DFT results

When AgCuSc2O4 (P-6m2) is calculated with r2SCAN, the G is 43.0 GPa, the Young's modulus is 117 GPa, the Poisson's ratio is 0.36, the density is 5.10 g cm⁻³, the modulus of hydrostatic compression is 137 GPa and the Ranganathan–Ostoja-Starzewski anisotropy index is 5.3. We ran r2SCAN on MgRu2Si (Fm-3m) (remark: metallic, and in good metals electrons carry most of the heat) and found that its B/G ratio is 2.26, its longitudinal speed of sound is 6.48 km s⁻¹, its shear sound velocity is 3.42 km s⁻¹, its Debye sound velocity v_D is 3.82 km s⁻¹, its characteristic Debye temperature Θ is 482 K and its lower limit of lattice thermal conductivity is 1.3 W/m·K. When C3In2N3Zr8 (No. 164) is calculated with r2SCAN, the Zr-4d N(E_F) per eV per Zr atom is 0.40, the In-5s N(E_F) per eV per In atom is 0.021, the In-5p N(E_F) per eV per In atom is 0.15, the C-2p N(E_F) per eV per C atom is 0.036 and the N-2p N(E_F) per eV per N atom is 0.055. We ran r2SCAN on MgNiSi (No. 139) and found that its Ni-3d N(E_F) per eV per Ni atom is 0.68 and its Si-3p N(E_F) per eV per Si atom is 0.61. When AsHfZr (No. 62) is calculated with r2SCAN, the nearest-neighbour bond length d(Hf–As) is 2.69 angstrom and the nearest-neighbour bond length d(Zr–As) is 2.80 angstrom. We ran r2SCAN+rVV10 on Cs3ScSe6U2 (No. 12) and found that its total magnetic moment per atom is 0.50 Bohr magnetons per atom. When Ti3Ni2Zn3 (P-62m) is calculated with r2SCAN, the wavelength of the dip in reflectivity is 480 nm and the reflectance at the dip minimum is 48 %. When FeOF (iron oxyfluoride) (No. 26) is calculated with r2SCAN+U, the m*_DOS (electrons) is 19 m_0, the effective density of states at the conduction band edge at 300 K is 2e+21 per cm³, the energy distance to the next-lowest conduction band with the same spin orientation is 0.00 eV, the separation between the spin-up and spin-down conduction band minima is 0.01 eV, the m_h* is 2.4 m_0 and the valence-band density-of-states effective mass is 2.3 m_0. We ran r2SCAN on Ag3F8Pa (No. 139) and found that its volume per atom is 15.1 A^3/atom. When InNi3Y3 (No. 63) is calculated with r2SCAN, the interband contribution to ε_2 at 3 eV is 11 and the interband contribution to ε_2 at 5 eV is 5.6. We ran r2SCAN+rVV10 on K2LiCaBr5 (Cmc21) and found that its effective electron mass in the a direction is 0.45 m_0, its m_e* along c is 1.0 m_0 and its electron effective mass along b is 12 m_0. When Cu12Dy2Ga5 (No. 166) is calculated with r2SCAN, the ε_1 at 633 nm is -11 and the optical dielectric constant (imaginary part, 633 nm) is 13. We ran r2SCAN on IrSc4Te (No. 62) and found that its average Bader volume of Sc is 13.6 Å^3, its average Bader volume of Ir is 38.2 Å^3 and its average Bader volume of Te is 38.0 Å^3. We ran r2SCAN on KMgCl3 (Pnma) and found that its hull distance is 9 meV atom⁻¹, its atomisation energy per atom is 3.50 eV/atom and its density is 2.34 g cm⁻³. As measured, it has a density of 2.34 g/cm³ (orthorhombic perovskite, single crystal, direct density measurement). When Cl12Cu3PuRb4 (No. 69) is calculated with r2SCAN+U+rVV10, the modulus of the Pu atomic spin moment with SO coupling is 3.88 μ_B and the total spin moment M_spin with spin–orbit coupling (SOC) is 2.85 μB per formula unit. We ran r2SCAN on NbSi6Ta2 (No. 21) and found that its average Bader volume of Ta is 13.9 Å^3, its average Bader volume of Nb is 13.5 Å^3 and its average Bader volume of Si is 14.8 Å^3.